According to r2SCAN meta-GGA, V substituting for Ta in Ta2Pd3 (I4/mmm) (1 in 10) has a lattice parameter a of 2.806 angstrom, a unit-cell parameter c of 19.93 angstrom, an avg. dopant–NN distance (12 neighbors) of 2.766 angstrom and a volume change per atom of -1.088 %.
At the GFN1-xTB (tight binding) level, Ta at the Nb position (site 1 of 3) in ordered NbS₀.₅Se₁.₅ (P6̄m2) (1 in every 12 substituted) shows a D(E) averaged from about 0.4 eV below to about 0.4 eV above EF of 1.112 states/eV per atom.
At the GW (G0W0 from HSE06) level, a neutral vacancy on the Hf sublattice in ordered Hf₀.₅Zr₀.₅O₂ (I4₁md) (24-site supercell) shows a calculated E_LUMO − E_HOMO of 2.717 eV.
According to GGA-PBEsol, the (11-20) surface of Hf2GaN (R3m) (4.8 Å film) has a work function Φ of 3.55 eV.
According to HSE06 hybrid DFT, Cr₃V₄ (Cm) has a D(E) averaged from about 0.2 eV below to about 0.2 eV above EF of 0.770 states/eV per atom.
According to HSE06 hybrid DFT, a (112̄0) slab of lutetium scandium oxide (P6₃/mmc) (7.0 Å thin film) has a calculated bandgap of 4.27 eV.
According to GGA-PBEsol, Pb at the As position in SnCu₅As (P4/mmm) (1 in every 4 substituted) has a substitution energy of 1.09 eV.
According to r2SCAN meta-GGA, a neutral vacancy on the Sm sublattice in SmSF (P4/nmm) (24-atom simulation cell, with respect to the elemental phases) has an E_f of 9.36 eV.
According to GGA-PBEsol, Cu at the As position in trisilver arsenate (P4̄3n) (1 in every 4 substituted) has a substitution energy of 4.85 eV.
According to GGA-PBEsol, AgCu₃Sb₄ (Cm) has a D(E) averaged from about 0.4 eV below to about 0.4 eV above EF of 0.421 states/eV per atom and an AgSb–CuSb mixing energy (Cmcm endmembers as reference) of 22.00 meV/atom.
At the HSE06 hybrid DFT level, the (010) surface of Ga2BP3 (Cm) (10.9 Å film) shows an ionisation energy of 5.65 eV.
At the HSE06 hybrid DFT level, a (100) slab of PtTa₈ (I4/mmm) (9.6 Å thin film) shows a work function Φ of 3.79 eV.
According to GGA-PBEsol, a (001) slab of lithium superoxide (Pbca) (11.0 Å thin film) has an ionisation energy of 4.84 eV.
At the PBEsol+D3 level, ordered Mg₀.₂₅Zn₀.₅Hg₀.₂₅S₀.₂₅Te₀.₇₅ (Amm2) (remark: doubtful: the gap is so narrow that the bands may be inverted) shows a hole effective mass mh* harmonically averaged over directions of 0.107 mₑ.
At the r2SCAN+rVV10 level, a (001) slab of In₂NiCa (Cmcm) (11.3 Å thin film) (remark: doubtful: it includes the strain energy of another functional's geometry) shows an E_surf of 1.35 J/m2.
At the r2SCAN meta-GGA level, Be substituting for Cu in CuCNS (P63mc) (1 in 8) shows a lattice parameter a of 3.731 angstrom, a unit-cell parameter c of 10.88 angstrom, an average distance from the impurity site to its closest neighbour of 1.571 angstrom and a volume change per atom of -3.277 %.
According to PET-MAD-S 1.6 (machine-learned potential), antifluorite dipotassium polonide (remark: without LO-TO splitting) has a highest Γ-point phonon frequency of 104 cm^-1.
At the r2SCAN meta-GGA level, S at the O position in Zr₂Hf₂C₃O (R3̄m) (1 in every 4 substituted) (remark: doubtful) shows a substitution energy of 3.06 eV.
At the r2SCAN meta-GGA level, a (112̄0) slab of ZnCuOS (P3m1) (6.6 Å thin film) shows a work function Φ of 5.78 eV.
According to PBEsol+D3(BJ), a (100) slab of ordered In₀.₄Al₀.₆P (C2) (17.8 Å thin film) (remark: doubtful: it includes the strain energy of another functional's geometry) has an E_surf of 1.38 J/m2.
According to PET-OMat-S (machine-learned potential), Mo2W6Cr (Immm) has a ΔHf of 0.03 eV atom⁻¹.
According to r2SCAN meta-GGA, MoNbTaP₃ (Cm) has a lattice parameter a of 8.685 angstrom, a b of 3.296 angstrom and a unit-cell parameter c of 6.588 angstrom.
At the OFR2 level, Al at the Ag position in Sn₃AgZr₅ (P6₃/mcm) (1 in every 4 substituted) shows a D(E) averaged from about 0.4 eV below to about 0.4 eV above EF of 0.720 states/eV per atom.
According to SG4, a (112̄0) slab of BiKSTe (R3m) (8.6 Å thin film) (remark: doubtful: it includes the strain energy of another functional's geometry) has an E_surf of 0.31 J/m2.
According to MS-B86bl, InAuMg₂ (P4/mmm) has a D(E) averaged from about 0.4 eV below to about 0.4 eV above EF of 0.337 states/eV per atom.
At the r2SCAN meta-GGA level, Si at the Sn position in dicalcium stannate (Pbam) (1 in every 4 substituted) shows a calculated largest spacing between adjacent energy levels near the Fermi level of 3.375 eV and a calculated E_LUMO − E_HOMO of 3.375 eV. When undoped Ca2SnO4 (Pbam) is measured, the band gap is 5.05 eV.
At the HSE06 hybrid DFT level, RhIr₃P₈ (P1) shows a median energy of optical excitations of 5.156 eV and a RhP₂–IrP₂ mixing energy (P21/c endmembers as reference) of -0.514 meV/atom.
At the HSE06 hybrid DFT level, neutral In on the Ga site in GaInMgO₄ (Imma) (28-site supercell) shows a calculated largest spacing between adjacent energy levels near the Fermi level of 3.623 eV and a calculated E_LUMO − E_HOMO of 3.623 eV.
According to GGA-PBEsol, Zr at the Yb position (20-fold site) in Al₂CuYb (C2/m) (1 in every 9 substituted) has a substitution energy of 0.51 eV.
According to GGA-PBEsol, a (010) slab of Pb₆Se₅Te (C2/m) (6.5 Å thin film) has a work function Φ of 4.32 eV.
At the HSE06 hybrid DFT level, a neutral vacancy on the Y sublattice (11-fold site) in AlGa₂Y₆ (P6̄2m) (27-atom simulation cell, with respect to the elemental phases) (remark: doubtful: it includes the strain energy of another functional's geometry) shows an E_f of 1.86 eV.
At the HSE12+SOC level, an isolated sheet of ordered SnS₁.₆Se₀.₄ (C2/m) (2 layers thick) shows a conduction band minimum below the vacuum level of 4.92 eV.